DFT results

Within mBEEF, WPt2Ni2 [C2/m, #12] is found to have a mean atomic volume of 13.0 Å^3/atom.
cadmium dolomite (CdMgC2O6) was studied in r2SCAN+D4, where its ε(0) equals 7.6.
Within PBEsol+DMFT, WNi4 [I4/mmm] is found to have a maximum PM-phase persistent d-shell moment of 0.296 Bohr magnetons, a largest equal-time local magnetic moment of any d shell of 1.043 Bohr magnetons and a quasi-particle mass in units of the bare band mass of 1.857.
Sr2InBiO6 [C2/m, #12] was studied in HLE16 (remark: doubtful), where its average high-frequency dielectric constant equals 4.730 and its long-wavelength index of refraction (isotropic average) equals 2.175.
Within PBEsol, K2SeS [P63mc, #186] is found to have a polycrystalline P-wave velocity of 3.440 km/s, a vt (polycrystal) of 1.970 km/s and an elastic Debye temperature θD of 207.4 K.
Within mTASK, Sr6PbO8 [Fm-3m, #225] is found to have a calculated minimum direct energy gap of 3.290 eV.
Within HSE06, WRu2Cu [Cmcm, #63] is found to have a ΔHf of 0.07 eV/atom.
Within r2SCAN, Cs2Al2P2S [C2/m] is found to have a unit-cell parameter a of 13.10 angstrom, a unit-cell edge length b of 3.976 angstrom, a unit-cell edge length c of 8.762 angstrom, a mass density of 3.508 g/cm³, a ⟨dNN⟩ of 2.638 angstrom and a lattice parameter β (conventional cell) of 120.9 deg.